DFT results

With DFT (LDA), we obtain for monoclinic YTe₂ in #12 a DOS within ~0.4 eV of E_F of 0.420 states/eV per atom.

With DFT (r2SCAN), we obtain for triclinic GaSn₇Si₆Ge₁₀ in #1 (distant dopant pair) (remark: doubtful) a DOS within ~0.4 eV of E_F of 0.108 states/eV per atom.

With DFT (r2SCAN), we obtain for trigonal Ca₂IrZn₆ in #164 a DOS within ~0.4 eV of E_F of 0.349 states/eV per atom.

Calculations on Zr substituting for Hf in Hf2Ta2V3C7 in R-3m (25% Zr) with BLYP yield a DOS within ~0.4 eV of E_F of 0.461 states/eV per atom.

With r2SCAN+SOC, we obtain for the Ge_Al defect (next to 2 Ag and 10 Al) in monoclinic Ag₅Al₆ in #12 (substitution level 1/18) a DOS within ~0.4 eV of E_F of 0.279 states/eV per atom.

With DFT (r2SCAN), we obtain for tetragonal ScFe₂Al₄ in #139 a DOS within ~0.4 eV of E_F of 0.511 states/eV per atom, a DOS spin polarization near E_F of -14.69 % and a maximum site-projected spin moment of 2.294 Bohr magnetons.

Calculations on monoclinic Hf₂VTe₆ in #12 with r2SCAN+D3(BJ) yield a DOS within ~0.4 eV of E_F of 0.517 states/eV per atom and a maximum site-projected spin moment of 0.030 Bohr magnetons.

Calculations on the Au_Ti defect in NiAs-type titanium monosulphide (substitution level 1/18) with DFT (PBEsol) yield a DOS within ~0.4 eV of E_F of 0.602 states/eV per atom.

With DFT (r2SCAN), we obtain for the neutral Liᵢ defect in rhombohedral GaB₄P₅ in #160 (30 atoms per supercell) a DOS within ~0.4 eV of E_F of 0.133 states/eV per atom.

With DFT (PBEsol), we obtain for the Y_Ti defect in B2 TiRu (substitution level 1/16) a DOS within ~0.4 eV of E_F of 0.300 states/eV per atom.

With HSE06+D3(BJ), we obtain for the neutral Va_W defect (4-fold site) in monoclinic ordered WVS₂.₅Te₁.₅ in #6 (24 atoms per supercell) a DOS within ~0.4 eV of E_F of 0.305 states/eV per atom.

Calculations on the Ag_Ni defect (next to 3 Ge, 3 Ni, 1 Pt and 3 Si) in monoclinic Pt₃Ni₅Ge₃Si₅ in #8 (substitution level 1/10) with r2SCAN+rVV10 yield a DOS within ~0.4 eV of E_F of 0.312 states/eV per atom.

With hybrid DFT (HSE06), we obtain for a neutral Pt vacancy (site 1 of 2) in TaPt in Pmma (24-atom cell) a DOS within ~0.4 eV of E_F of 0.416 states/eV per atom.

Calculations on Co2NbGe2 in I4/mmm with DFT (LDA) yield a DOS within ~0.4 eV of E_F of 0.790 states/eV per atom.

With HISS, we obtain for the neutral Vac_Ca defect in hexagonal Ca₂Cu₃Ga in #194 (36 atoms per supercell) a DOS within ~0.4 eV of E_F of 0.335 states/eV per atom.

With DFT (PBEsol), we obtain for the neutral Zn_Pd defect (next to 4 Pd, 4 Ti and 6 Zn) in tetragonal TiPd₂Zn₃ in #99 (24 atoms per supercell) a DOS within ~0.4 eV of E_F of 0.564 states/eV per atom, a DOS spin polarization near E_F of 2.10 %, a total spin magnetic moment of the cell of 1.573 Bohr magnetons and a maximum site-projected spin moment of 0.303 Bohr magnetons.

With r2SCAN+D3(BJ), we obtain for monoclinic Mo₃Re₂S₁₀ in #8 a DOS within ~0.4 eV of E_F of 0.331 states/eV per atom.

Calculations on Ag substituting for Ge in MnCo2Ge in Fm-3m (1 in 8) with DFT (PBEsol) yield a DOS within ~0.4 eV of E_F of 0.485 states/eV per atom, a DOS spin polarization near E_F of 56.07 %, a total spin magnetic moment of the cell of 37.14 Bohr magnetons and a maximum site-projected spin moment of 2.981 Bohr magnetons.

Calculations on Mn8Si in I4/mmm with vdW-DF2 yield a DOS within ~0.4 eV of E_F of 1.452 states/eV per atom.

With DFT (PBEsol), we obtain for the neutral Zn_Fe defect in cubic ScFeZn₄ in #216 (24 atoms per supercell) a DOS within ~0.4 eV of E_F of 0.321 states/eV per atom, a DOS spin polarization near E_F of -32.75 %, a total spin magnetic moment of the cell of 0.392 Bohr magnetons and a maximum site-projected spin moment of 0.474 Bohr magnetons.

With DFT (r2SCAN), we obtain for the Sc_Ti defect (6-fold site) in cubic Ti₂Co in #227 (substitution level 1/16) (remark: doubtful: the average over energy may be far from the value at the Fermi level itself, and can even change the other way) a DOS within ~0.4 eV of E_F of 1.030 states/eV per atom.

Calculations on Hf4NbCN4 in Cm with DFT (r2SCAN) yield a DOS within ~0.4 eV of E_F of 0.315 states/eV per atom.

Calculations on a neutral O vacancy (site 4 of 4) in W2ReO9 in Cmmm (24-atom cell) with DFT (PBEsol) yield a DOS within ~0.4 eV of E_F of 0.378 states/eV per atom.

With DFT (LDA), we obtain for the Ge_Ga defect in cubic Sc₆Ga₂N in #225 (substitution level 1/8) a DOS within ~0.4 eV of E_F of 0.890 states/eV per atom.